Computed values

Calculations on the gas-phase ion-pair formation e⁻ + W(NtBu)(NMe2) → W(NMe2)⁻ + NtBu⁺ (rearranged) + e⁻ with B2GP-PLYP-D3(BJ)//ωB97X-D3(BJ) (remark: not checked against measurements; a ground state's spin is unsure) yield a 0 K thermochemical threshold energy of 11.30 eV.
With a collision-limit estimate on r2SCAN-D4//PBE0-D3(BJ), we obtain for the gas-phase reaction SiMe3(nPr) → SiMe3 + nPr (remark: not checked against measurements) a log10 of the upper-bound first-order rate constant (s⁻¹) in the high-pressure limit at 200 °C of -17.2, a log10 of the upper-bound first-order rate constant (s⁻¹) in the high-pressure limit at 300 °C of -10.7 and a log10 of the upper-bound first-order rate constant (s⁻¹) in the high-pressure limit at 400 °C of -6.2.
With optB88-vdW//rev-vdW-DF2, we obtain for dissociation of adsorbed NHNH into 2 adsorbed NH on Rh(111) (remark: not checked against measurements) a reaction energy for separately adsorbed reactants and products of -1.72 eV.
Calculations on a Zn atom (bonded to 4 O at 1.93 to 2.12 Å) in a-InGaZnO<sub>4</sub> (cooling rate 270 K/ps) (defect-free, quenched sample 1) with HSE06 on r2SCAN geometries (remark: such values missed their lab check; a learned potential made the glass) yield a ⁶⁷Zn quadrupolar coupling constant C_Q of 21.8 MHz.
With HSE06, we obtain for Ge_Ga in free-standing monolayer GaTe (remark: such sites, shapes and spins missed their lab check) a net spin magnetic moment (q = -1) of 0.0 μ_B, a nearest-neighbor Ge–Ga distance in charge state -1 of 2.56 Å and a Bader charge of the Ge atom in charge state -1 of 0.32 e.
Calculations on HfO<sub>2</sub> in the antipolar Pbca structure, dual-substituted on the cation sublattice with 3.12% Y and 3.12% Ta (stress-free, one quasi-random Hf30YTaO64 cell) with HSE06 on r2SCAN+rVV10 geometries (remark: not checked against measurements) yield a calculated energy band gap (counting any defect levels) of 5.44 eV.
With rev-vdW-DF2//r2SCAN+rVV10, we obtain for the reaction O-H* + PH2(tBu) → O-PH(tBu)* + H2 (PH2(tBu) = (tert-butyl)phosphine) on amorphous Si2N2O with 1.7 NH2, 3.4 OH and 3.4 NH per nm² (1.18 nm² cell) (remark: not checked against measurements; its edge-sharing tetrahedra may be unusually reactive; one patch of a glass that a learned potential made; the slab has a lower form) a ΔE, separated reactants → separated products of -0.35 eV.
Calculations on the gas-phase fragmentation pathway [CaI]⁻ → [I]⁻ + Ca with ωB97M-V//ωB97X-D3(BJ) (remark: not checked against measurements) yield a dissociation energy at 0 K of 1.05 eV.
With r2SCAN+rVV10, we obtain for W(NtBu)2(NMe2)2 adsorbed on TiN(111), with a full layer of O in the places of the next N (coverage 0.68 per nm², intact) (remark: an idealized termination; a bond of the surface opens) an adsorbate net charge from Bader analysis of 0.27 e and a work function change upon adsorption of -2.00 eV.
Calculations on the reaction HfCl3* → HfCl2* + Cl* (further dissociation; following HfCl4 → HfCl3* + Cl*; the grafted Hf is bonded to three O of the surface) on clean α-Al<sub>2</sub>O<sub>3</sub>(0001) surface (1.37 nm² cell) with RPBE//r2SCAN+rVV10 (remark: not checked against measurements; a lower path may exist) yield an activation barrier from the start of the path of 1.81 eV and a backward reaction barrier of 0.93 eV.
With r2SCAN with HSE06 band edges, we obtain for Ag on Ti's site in anatase TiO2 (space group I41/amd) (in the growth that favours it most, with chemical potentials relative to the elements of 0 eV for Ag and -7.8 eV for Ti) (remark: not checked against measurements) a formation energy (charge +3, Fermi level at VBM) of 2.01 eV, a formation energy (charge +2, Fermi level at VBM) of 2.75 eV, a formation energy (charge +1, Fermi level at VBM) of 3.13 eV, a formation energy (charge 0, Fermi level at VBM) of 4.37 eV, a formation energy (charge -1, Fermi level at VBM) of 5.87 eV and a formation energy (charge -2, Fermi level at VBM) of 7.86 eV.
Calculations on the gas-phase dissociation AlMe(OSiH3) → Al(OSiH3) + CH3 with ωB97M-V//ωB97X-D3(BJ) (remark: not checked against measurements) yield a bond strength (BDE, 0 K) of 1.25 eV.